Calculated properties

Q: What does rev-vdW-DF2 give for solid Ga(dmap)2(Me) (molecular crystal, space group P-1, 2 formula units per primitive cell) (remark: this method missed its lab check on differences between like compounds; this functional's sublimation energies depend on the pseudopotentials)?
A: The static sublimation energy (no vibrations) is 108.3 kJ/mol, the sublimation enthalpy at 298 K is 103.4 kJ/mol, the energy to separate the crystal into unrelaxed molecules is 110.0 kJ/mol and the energy change of a free molecule on relaxing from its shape in the crystal is -1.7 kJ/mol.

Task: estimate the r²SCAN result for an In atom (bonded to 6 O; 2.68 Å from the defect) at an O vacancy holding one H (charge +1; as H on metal; the missing O was bonded to 2 In and 2 Zn; nearest metals Zn at 1.8 Å, Zn at 1.8 Å, In at 2.6 Å, In at 2.7 Å and Ga at 2.8 Å) in amorphous InGaZnO4 (cooled at 270 K/ps) (remark: not checked against measurements; a learned potential made the glass; without the cell's charged background, about 0.2 eV higher per unit of positive charge; with the core hole its sign may differ).
Answer: initial-state In 1s binding-energy shift (relative to its element's mean in the defect-free film) 0.15 eV and initial-state In 1s binding-energy shift (relative to the same atom without the defect) 0.16 eV